DFT results

- surface reaction CHCHCHC* → CHCHCC* + H* over η2-CuAl(001) (Al/Cu termination, b < c < a setting): RPBE//rev-vdW-DF2 (remark: not checked against measurements) surface reaction energy ΔE, each adsorbate in its own cell 0.67 eV
- amorphous CaMgSi2O6, reaction Ca-O + H2 → Ca-H + H-O of one molecule with one Ca-O bond, at one 2.24 Å bond picked for a low transition state, with the attacked Ca bonded to 5 O, and the leaving O to 1 Si, 1 Mg and 1 Ca at angles of 99° and 107° to the bond: rev-vdW-DF2 on r2SCAN+rVV10 geometries (remark: the same calculation in r2SCAN+rVV10 missed its lab check on reaction energies; a learned potential made the glass; other bonds change too; the search is unsure in glasses with a metal; the attacked bond doesn't fully break) product-state energy with the free molecule plus empty glass as the zero of energy (negative = more stable) 0.86 eV
- clean rutile SnO<sub>2</sub>(110) surface, etch step *SnBr + HBr(g) → *SnBr-Br + H (on 1 O) (HBr splitting its H-Br bond; once the site has reacted with 1 HBr), 1.29 nm² cell: RPBE//r2SCAN+rVV10 (remark: not checked against measurements; other bonds change too; sensitive to the slab's thickness; the product isn't quite the equation's) energy of reaction (infinitely separated reactants to product) 0.30 eV
- SiH<sub>3</sub>–Cl bond-breaking step SiH<sub>3</sub>Cl* → SiH<sub>3</sub>* + Cl* on Si-terminated t-MoSi<sub>2</sub>(112) with 2.4 (CH<sub>3</sub>)<sub>3</sub>CN nm⁻² preadsorbed, 1.65 nm² cell: rev-vdW-DF2 (remark: not checked against measurements) surface reaction energy ΔE, each adsorbate in its own cell -0.82 eV
- zinc-blende ZnS(110) with one H<sub>2</sub>S per top-layer Zn, one third dissociated into SH and H, etch step *Zn + *SH + HF(g) + H2O(g) → *Zn-F + H2O(g) + H2S(g) (HF turning SH into H2S, with H2O as the proton's relay), 1.22 nm² cell: r2SCAN+rVV10 (remark: not checked against measurements; the product is barely a minimum; the reference surface relaxed to a lower form) energy change from the separated reactants to the products as adsorbed, desorption not included -0.10 eV
- *SiCl<sub>2</sub>N(CH<sub>3</sub>)<sub>2</sub> → *SiClN(CH<sub>3</sub>)<sub>2</sub> + *Cl on Mo<sub>5</sub>Si<sub>3</sub>(110) (Si-terminated): rev-vdW-DF2 (remark: not checked against measurements) surface reaction energy ΔE, each adsorbate in its own cell -0.50 eV
- SrTiO<sub>3</sub> glass, reaction Ti-O + HCl → Ti-Cl + H-O of one molecule with one Ti-O bond, at one 1.78 Å bond picked for a low product, with the attacked Ti bonded to 4 O, and the leaving O to 1 Ti and 3 Sr at angles of 91°, 107° and 148° to the bond: rev-vdW-DF2 on r2SCAN+rVV10 geometries (remark: the same calculation in r2SCAN+rVV10 missed its lab check on reaction energies; a learned potential made the glass; other bonds change too; the search is unsure in glasses with a metal; the molecule falls apart with no barrier; the attacked bond doesn't fully break; includes a lasting rearrangement of the glass) product-state energy with the free molecule plus empty glass as the zero of energy (negative = more stable) -1.23 eV
- (000-1) face of 4H-SiC with a monolayer of H, one on each top C atom, etch step (*Si)3CH + O(g) → (*Si)3C• + OH(g) (O• taking H), 0.98 nm² cell: HSE06-D3(BJ)//r2SCAN+rVV10 (remark: not checked against measurements; on the hexagonally stacked one of this polytype's two terraces) energy change of reaction, separated reactants to products after desorption -0.14 eV